With r2SCAN, we obtain for the neutral Mg vacancy in Pd₆MnMg in I4mm (simulation box of 32 atoms) (remark: doubtful) a net spin moment of the cell of 22.49 μB.

Calculations on a neutral Al vacancy (12-fold site) in ScCoAl5 in P4/mmm (28-atom cell) with rMS-RPBEl yield a density of states within about 0.4 eV of the Fermi level of 0.386 states/eV per atom.

Calculations on Y-site Hf in AlGa₄Au₃Y₂ in C222 (sublattice concentration 1/6) with r2SCAN+SOC yield a density of states within about 0.4 eV of the Fermi level of 0.321 states/eV per atom.

Calculations on Mo₈Nb in I4/mmm with PET-OMAD-S (machine-learned potential) yield a volume of 15.5 Å³/atom.

With HSE06, we obtain for WSe₃O₁₂ in R3̄ (remark: doubtful: it includes the strain energy of another functional's geometry) an energy of mixing from WO3 and SeO3 in the R-3c structure of 1.216 meV/atom.

With PET-MAD-S 1.6 (machine-learned potential), we obtain for In₄IrSr in Pmma an energy of formation of -0.49 eV/atom.

With r2SCAN, we obtain for ordered Cs₀.₂₅Rb₀.₇₅BrF in Amm2 an energy of formation of -2.02 eV/atom.

With HSE06, we obtain for the (100) surface of Mg2YIn3 in Cmmm (6.8 Å film) (remark: doubtful) a density of states within about 0.2 eV of the Fermi level of 0.473 states/eV per atom.

Calculations on a (100)-oriented film of WTi₂B₂ (thickness t ≈ 9 Å (ordered-cell indices), Hf substitution at the outermost Ti sites) with PBEsol yield a density of states within about 0.2 eV of the Fermi level of 0.593 states/eV per atom.

Calculations on In₆Pt₄Ba in P6̄m2 with r2SCAN yield a density of states within about 0.4 eV of the Fermi level of 0.343 states/eV per atom.

Calculations on the neutral S vacancy in H₃SBr in R3m (simulation box of 35 atoms) with HSE06+D3(BJ) yield a calculated widest gap near the Fermi level of 5.235 eV and a calculated gap between filled and empty levels of 5.235 eV.

Calculations on the neutral As vacancy in CuBaAsS₄ in I4̄ (pure-element reservoirs, 28-atom supercell) with r2SCAN+D3(BJ)-ATM yield a defect formation energy of 2.66 eV.

Calculations on the (101) surface plane of Zn₅NbHf₄ in P4/mmm (6.5 Å thick) with BEEF-vdW (remark: doubtful: it includes the strain energy of another functional's geometry) yield a surface energy of 1.85 J/m2.

With HSE06, we obtain for a sheet of ZrTi2SnSe8 an ionization energy of 6.07 eV.

Calculations on the (112̄0) surface plane of ordered ZnS₀.₂₅Se₀.₇₅ in P3m1 (9.8 Å thick) with HSE06 yield a surface energy of 0.32 J/m2.

Calculations on Sn substituting for Ta (site 3 of 4) in Ta4Nb2VC7 in R3m (8.33% Sn) with r2SCAN yield a lattice constant a of 3.146 Å, a lattice constant c of 53.66 Å, a mean distance from the doped site to its 6 nearest neighbours of 2.257 Å and a change in volume per atom of 0.864 %.